First-principles data

| compound | theory | remark | thermochemical threshold energy at 0 K [eV] |
|---|---|---|---|
| gas-phase reaction e + SnH(CF3) → Sn(CF3) + H⁺ + 2e | CCSD(T)//ωB97X-D3(BJ) | not checked against measurements | 16.20 |
| electron-induced heterolysis of gas-phase Cu(N2) into the Cu anion and the N2 cation | PBE0-D3(BJ)//ωB97X-D3(BJ) | not checked against measurements | 14.66 |
| dissociative electron capture by gaseous MnOF2 to give MnOF + F⁻ | ωB97M-V//ωB97X-D3(BJ) | not checked against measurements; the double hybrid and the other functionals disagree; spin-contaminated | 0.66 |
| neutral loss of NH2 on electron ionization of gaseous MoO2(NH2)2 (products: MoO2(NH2)⁺ + NH2 + 2 e⁻) | B2GP-PLYP-D3(BJ)//ωB97X-D3(BJ) | not checked against measurements | 12.12 |
| the gas-phase dissociative electron attachment e⁻ + YOBr → YO⁻ + Br | B2GP-PLYP-D3(BJ)//ωB97X-D3(BJ) | not checked against measurements | 2.87 |
| gas-phase DI channel e⁻ + SnCl2(AsH3) → 2e⁻ + SnCl(AsH3)⁺ + Cl | r²SCAN-D4//ωB97X-D3(BJ) | not checked against measurements | 10.47 |
| gas-phase ion-pair formation e⁻ + Sn(iPr)(NMe2)2 → Sn(iPr)(NMe2)⁺ + NMe2⁻ + e⁻ | r²SCAN-D4//ωB97X-D3(BJ) | not checked against measurements | 7.69 |
| gas-phase dissociative ionization e⁻ + PO(OMe)2 → P(OMe)2⁺ + O + 2 e⁻ | CCSD(T)//ωB97X-D3(BJ) | not checked against measurements | 11.81 |
| electron-impact ion-pair formation from gas-phase COS giving CS⁺ and O⁻ | PBE0-D3(BJ)//ωB97X-D3(BJ) | not checked against measurements | 17.13 |
| gas-phase dissociative ionization e⁻ + W(O)Me → WO⁺ + CH3 + 2 e⁻ | PBE0-D3(BJ)//ωB97X-D3(BJ) | not checked against measurements | 10.66 |
| SiH3⁻ formation from gaseous Rh(SiH3)(CO)4 by electron-induced ion-pair dissociation, leaving Rh(CO)4⁺ | ωB97M-V//ωB97X-D3(BJ) | not checked against measurements | 7.72 |
| gas-phase dissociative electron attachment e⁻ + Zn(CH2tBu)Cl → ZnCl⁻ + CH2tBu | B2GP-PLYP-D3(BJ)//ωB97X-D3(BJ) | not checked against measurements | 0.97 |